DFT results

slab model of the orthorhombic Pca21 Hf₀.₅Zr₀.₅O₂ (001) surface (free-standing, 6 cation layers), c is the polar axis, cation planes alternate between Hf and Zr, top and bottom surfaces each gain 1 HCl per cell (26 Å²), face names follow the as-cut polarization
functional: HSE06 on r2SCAN+rVV10 geometries
remark: not checked against measurements; the film left that phase as it relaxed, and what it became depends on the search; sensitive to the arrangement of H; the k-mesh can miss a band edge
ionisation energy (polarization's positive face): 9.03 eV
ionisation energy (polarization's negative face): 9.03 eV
electron affinity (polarization's positive face): 3.99 eV
electron affinity (polarization's negative face): 3.99 eV
calculated band gap (counting any surface states): 5.04 eV

a free-standing (100) film of 6 cation layers cut from polar orthorhombic (Pca21) HfO2, polar axis c, with 2 HF taken up on each face per 25 Å² cell
functional: HSE06 on r2SCAN+rVV10 geometries
remark: this method missed its lab check; sensitive to the arrangement of H; the k-mesh can miss a band edge
ionisation energy (from the bulk band edge, mean of both faces): 8.40 eV

substrate-free alpha-Al₂O₃ film (R-3c corundum) with (11-20) orientation and 6 layers of cations, orientation referred to a 4.8 Å × 4.8 Å × 13.0 Å cell, in-plane strain εxx = εyy = -2%, uncovered faces
functional: one-shot HSE06 on r2SCAN+rVV10 orbitals and geometries
remark: this method missed its lab check; the k-mesh can miss a band edge
ionisation energy (from the bulk band edge, mean of both faces): 9.44 eV

slab model of the orthorhombic Pca21 ZrO₂ (110) surface (free-standing, 8 cation layers), P ∥ c, 1 HCl(ads) per face, 37 Å² cell
functional: r2SCAN+rVV10
remark: the same calculation in HSE06 missed its lab check; sensitive to the arrangement of H; the k-mesh can miss a band edge
ionisation energy (from the bulk band edge, mean of both faces): 8.04 eV